formula & space group & method & formation energy from the elements [eV per atom] \\
\hline
hafnium osmium bromide (Hf₂OsBr₂) & No. 139 & r2SCAN+rVV10 & -0.80 \\
IrZn₂In intermetallic & No. 63 & r²SCAN & -0.19 \\
Cu₂SiSe₃ & No. 9 & HSE & -0.43 \\
Cs3V2Br7 & Cmmm & r²SCAN & -1.70 \\